Computed values

## bare Al(111) surface, band of the antisymmetric Ru-Al stretch of Al bonded to eight Al and Ru (mixed with the motion of the slab's own bonds; one mode per cell) at the reacting site after the step RuCp2 → Ru(C5H5)* + C5H5*, slab model with a cell area of 1.1 nm²
r2SCAN+rVV10 results
remark: the product may have lower forms; less sure, as it couples to atoms that were held
fraction of the band's vibrational character from the assigned motion: 57 %

## amorphous InGaZnO4 with 6.9 OH/nm², band of the Ga-O stretch of O bonded to Ga, In and Zn (mixed with the Zn-O stretch of O bonded to two Ga and two Zn; one mode per cell) at the reacting site after the step O-H* + ZnEt2 → O-ZnEt* + C2H6, slab model with a cell area of 1.2 nm²
r2SCAN+rVV10 results
remark: one small patch, and a learned potential made the glass; noisy force constants; the product may have lower forms; less sure, as it couples to atoms that were held
fraction of the band's vibrational character from the assigned motion: 31 %

## low-cristobalite SiO2(101) (single-silanol coverage: 4.9 nm⁻²), band of the skeletal bend at CH bonded to two C and Hf (the 2nd highest in wavenumber of 3 such; one mode per cell) at the reacting site after the step O-H* + Hf(MeCp)2Me(OMe) → O-Hf(MeCp)Me(OMe)* + MeCpH, slab model with a cell area of 1.6 nm²
r2SCAN+rVV10 results
remark: the product may have lower forms
fraction of the band's vibrational character from the assigned motion: 72 %

## bare Au(111) surface, band of the rock of CH3 bonded to Si (mixed with the antisymmetric Si-C stretch of CH3 bonded to Si; the 2nd highest in wavenumber of 3 such; 2 modes per cell) at the reacting site after the step SiMe3(NMe2) → SiMe3* + NMe2*, slab model with a cell area of 1.2 nm²
r2SCAN+rVV10 results
remark: the real surface's full reconstruction is left out; the product may have lower forms
fraction of the band's vibrational character from the assigned motion: 54 %

## bare W(110) surface, band of the bend of CH bonded to two C and three W (mixed with the bend of CH bonded to two C and W; the highest in wavenumber of 3 such; one mode per cell) at the reacting site after the step RuCp2 → Ru(C5H5)* + C5H5*, slab model with a cell area of 1.1 nm²
r2SCAN+rVV10 results
remark: the product may have lower forms
fraction of the band's vibrational character from the assigned motion: 50 %

## bare Ru(0001) surface, band of the up-and-down vibration of H bonded to three Ru (mixed with the in-plane vibration of H bonded to three Ru; one mode per cell) at the reacting site before the step SiH3* → SiH2* + H* (earlier: SiH4 dissociates at its bond to H), slab model with a cell area of 1.0 nm²
r2SCAN+rVV10 results
remark: other bonds also changed, which the equation doesn't show
fraction of the band's vibrational character from the assigned motion: 76 %

## OH/4H-SiC(0001) (1 ML, Si on-top sites), band of the bend of OH bonded to Si (the 2nd highest in wavenumber of 4 such; one mode per cell) at the reacting site after the step O-H* + Hf(NMe2)4 → O-Hf(NMe2)3* + HNMe2, slab model with a cell area of 1.0 nm²
r2SCAN+rVV10 results
remark: an idealized termination; the product may have lower forms
fraction of the band's vibrational character from the assigned motion: 74 %

## hydroxylated (-111)-oriented monoclinic HfO2 surface with 2.3 × 10¹⁴ terminal and 2.3 × 10¹⁴ bridging OH per cm², band of the Hf-O stretch of O bonded to Hf and Mo (mixed with the skeletal bend at Mo bonded to five O; the lower in wavenumber of 2 such; 3 modes per cell) at the reacting site after the step O-MoO2Cl* + H2O → O-MoO2(OH)* + HCl (earlier: MoO2Cl2 binds at O-H and loses Cl as HCl), slab model with a cell area of 1.3 nm²
r2SCAN+rVV10 results
remark: the product may have lower forms; less sure, as it couples to atoms that were held
fraction of the band's vibrational character from the assigned motion: 48 %